Computed values

ordered BaZr₀.₂₅Ti₀.₇₅O₃ (I4mm, No. 107) was studied in DFT-r2SCAN, where its number of electrons in occupied 5p states per Ba atom equals 5.9, its occupied Ba 5p band center relative to the valence band maximum equals -10.33 eV, its number of electrons in occupied 4d states per Zr atom equals 1.9, its occupied Zr 4d band center relative to the valence band maximum equals -3.16 eV, its number of electrons in occupied 3d states per Ti atom equals 2.0 and its occupied Ti 3d band center relative to the valence band maximum equals -2.94 eV. Within r2SCAN+rVV10, RbKZn₂BiAs (P3m1, No. 156) is found to have a number of electrons in occupied 4p states per As atom of 4.6 and an occupied As 4p band centre relative to EF of -2.43 eV. Within DFT-r2SCAN, CuPdAsO₆ (P3̄1c, No. 163) is found to have a number of electrons in occupied 3d states per Cu atom of 9.0, an occupied Cu 3d band centre relative to EF of -3.36 eV, a number of electrons in occupied 4d states per Pd atom of 7.8, an occupied Pd 4d band centre relative to EF of -4.30 eV, a number of electrons in occupied 4s states per As atom of 0.7 and an occupied As 4s band centre relative to EF of -9.69 eV. Within r2SCAN+U, CoSc₂TiO₆ (R3, No. 146) is found to have a number of electrons in occupied 2p states per O atom of 5.0 and an occupied O 2p band center relative to the valence band maximum of -2.73 eV.